Calculated properties

PET-MAD (a learned potential) predicts that O hopping along Si³⁺-Si³⁺-O at a Si(001)/SiO2 interface, model B (entry 1: Si-Si 2.26 Å, Si-O-Si 123°) at -5.0% strain has a reaction energy ΔE for the diffusion step of 6.56 eV and a migration energy of 7.14 eV.